formula; symmetry; case; functional; remark; result
orthorhombic MgP2; Pna2_1; -; TASK; -; hole mass (harmonic mean over directions) 1.064 m_e
monoclinic W2S3Te; C2/m; -; r2SCAN-L; -; hole mass (harmonic mean over directions) 0.831 m_e
tetragonal SrInAlTe4; P4/nbm; -; r2SCAN; -; hole mass (harmonic mean over directions) 0.606 m_e
monoclinic CoAsO4; C2/m; -; LDA; doubtful; hole mass (harmonic mean over directions) 4.343 m_e
orthorhombic Al2Se3; Cmc2_1; -; r2SCAN+rVV10; -; hole mass (harmonic mean over directions) 0.729 m_e
rhombohedral Po2Bi2S; R-3m; two-dimensional structure, 2-layer; r2SCAN+D3(BJ); -; hole mass (harmonic mean over directions) 0.249 m_e
triclinic Li4Al2Ga2Te5Se3; P1; -; PBEsol; -; "hole mass (harmonic mean over directions) 0.420 m_e; energy of mixing from Li2AlGaTe4 and Li2AlGaSe4 in the Pc structure 3.598 meV/atom"
monoclinic Mg2VI6; C2/m; two-dimensional structure, 1-layer; r2SCAN+D3(BJ); -; "hole mass (harmonic mean over directions) 3.773 m_e; largest spin moment on one atom 2.797 μB"
trigonal Ac2SiBr2; P-3m1; -; N12; doubtful; hole mass (harmonic mean over directions) 0.729 m_e
monoclinic Sn3SiGe2N8; Cm; -; rev-vdW-DF2; -; hole mass (harmonic mean over directions) 0.779 m_e
monoclinic Mg4Ge2SnSiN8; C2; -; LDA; -; hole mass (harmonic mean over directions) 0.676 m_e
CsNa2H3; Immm; -; PBEsol; -; "hole mass (harmonic mean over directions) 1.006 m_e; shear modulus (Hill average) 11.61 GPa; Young's modulus (Hill average) 28.34 GPa; Poisson's ratio (Hill average) 0.221; longitudinal speed of sound in a polycrystal 3.506 km/s"
monoclinic MgZnHg2STe3; Pm; -; HSE06; -; "hole mass (harmonic mean over directions) 0.245 m_e; energy of mixing from MgZn3STe3 and MgHg3STe3 in the Pm structure 0.013 meV/atom"
monoclinic CaBiS2Br; C2/m; -; r2SCAN+D3(BJ)+SOC; -; hole mass (harmonic mean over directions) 2.639 m_e
monoclinic BaAgBiS3; P2_1/m; -; r2SCAN; doubtful; hole mass (harmonic mean over directions) 1.543 m_e
monoclinic Ca3Y3AsP2S3; Cm; -; HSE06; -; "hole mass (harmonic mean over directions) 0.429 m_e; shear modulus (Hill average) 48.04 GPa; Young's modulus (Hill average) 116.7 GPa; energy of mixing from CaYAsS and CaYPS in the R3m structure 1.144 meV/atom; Poisson's ratio (Hill average) 0.215; longitudinal speed of sound in a polycrystal 6.029 km/s"
monoclinic Cs2KRbTe2Se4; Cm; -; LDA; -; hole mass (harmonic mean over directions) 1.362 m_e
trigonal Ag3AlGa2S6; P31m; -; r2SCAN; doubtful; hole mass (harmonic mean over directions) 0.599 m_e
Ti3Br5Cl; Cm; -; r2SCAN+D3(BJ); doubtful; hole mass (harmonic mean over directions) 0.871 m_e
orthorhombic SrSn2Te3; Pmc2_1; -; PBEsol; -; "hole mass (harmonic mean over directions) 0.357 m_e; shear modulus (Hill average) 18.16 GPa; Young's modulus (Hill average) 46.24 GPa; Poisson's ratio (Hill average) 0.273; longitudinal speed of sound in a polycrystal 3.105 km/s"
rhombohedral Na3YCl6; R-3; -; HSE06; -; hole mass (harmonic mean over directions) 3.253 m_e
orthorhombic In2GaP2Sb; Imm2; -; vdW-DF-C09; -; hole mass (harmonic mean over directions) 0.062 m_e
orthorhombic Bi3InSe6; Cmc2_1; -; SCAN+rVV10; -; hole mass (harmonic mean over directions) 0.465 m_e
monoclinic BiIn3S6; P2_1/m; -; r2SCAN; -; hole mass (harmonic mean over directions) 3.490 m_e
trigonal FrAgSnCl6; P312; -; r2SCAN; doubtful; hole mass (harmonic mean over directions) 6.781 m_e
WMo2S6; Cm; sheet, 1 layer; rVV10; -; hole mass (harmonic mean over directions) 0.741 m_e
NaLi3H4Se4; P2; -; LDA; -; hole mass (harmonic mean over directions) 0.852 m_e
Ba3AsPS8; P3m1; -; PBEsol; doubtful; hole mass (harmonic mean over directions) 0.661 m_e
Cs2LiAgBrCl3; Pmm2; -; r2SCAN; -; "hole mass (harmonic mean over directions) 1.430 m_e; median energy of the optical transitions 9.903 eV"
monoclinic BaAg2GeSeS3; Cm; -; PBEsol; -; hole mass (harmonic mean over directions) 0.470 m_e
monoclinic AlInGa10P8As4; Cm; -; PBEsol; -; "hole mass (harmonic mean over directions) 0.169 m_e; energy of mixing from InGa5P4As2 and AlGa5P4As2 in the P3m1 structure -1.740 meV/atom"
rhombohedral AuGaS2; R-3m; -; r2SCAN+D3(BJ); -; hole mass (harmonic mean over directions) 0.541 m_e